Computed values

Q: What does DFT-r2SCAN give for KCuP3O9 (P1)?
A: The calculated band-gap energy is 1.19 eV.

Q: What does r2SCAN+rVV10 shifted to the HSE06 gap give for monoclinic SrPb$_2$MgCl$_8$ (strontium lead magnesium chloride) (P2/m, No. 10)?
A: The direct absorption onset at α = 1 μm⁻¹ is 4.99 eV, the calculated onset–gap separation (E$_{onset}$ − E$_{gap}$) is 0.35 eV, the direct absorption onset at α = 10 μm⁻¹ is 5.13 eV, the α$_{direct}$ at λ = 589 nm is 0.00 per μm and the theoretical maximum power conversion efficiency of a 0.5 μm thick solar cell from direct absorption is 0.0 %.

Q: What does DFT-r2SCAN give for orthorhombic Mg$_5$Au intermetallic (Cmmm, No. 65)?
A: The N_5d(E$_F$) of Au in states/(eV·Au atom) is 0.033.

Task: estimate the r2SCAN+U result for Fe3V2Sb(PO4)6 (R3).
Answer: saturation magnetization 0.13 T

Task: estimate the DFT-r2SCAN result for orthorhombic SrZn$_2$GaGe (strontium zinc gallium germanide) (Imm2, No. 44).
Answer: average partial charge on strontium by Bader partitioning 1.37 e, average partial charge on zinc by Bader partitioning -0.17 e, average partial charge on gallium by Bader partitioning -0.09 e and average partial charge on germanium by Bader partitioning -0.95 e

Q: What does DFT-r2SCAN give for tetragonal GdCdSn$_2$ intermetallic (P4/mmm, No. 123)?
A: The reflectance at 450 nm is 60 %, the reflectance at 550 nm is 63 %, the reflectance at 633 nm is 65 % and the reflectance at 650 nm is 66 %.

Task: estimate the r2SCAN+rVV10 result for La2NI3 (C2/m).
Answer: in-plane electron effective mass 1.3 m_e, m$_e$* (DOS) 1.4 m_e, effective conduction band density of states (300 K) 4.1e+19 per cm³, energy offset of the second conduction band from the first 1.11 eV, effective mass (holes) 3.0 m_e and hole effective mass parallel to the layers 2.2 m_e

Task: estimate the DFT-r2SCAN result for triclinic Mg$_4$In$_2$Sn$_3$ intermetallic (P-1, No. 2).
Answer: elastic modulus c$_{24}$ 0.7 GPa, elastic modulus c$_{25}$ -0.6 GPa, elastic modulus c$_{26}$ 0.8 GPa, elastic modulus c$_{34}$ -0.8 GPa, elastic modulus c$_{35}$ 0.7 GPa and elastic modulus c$_{36}$ -0.4 GPa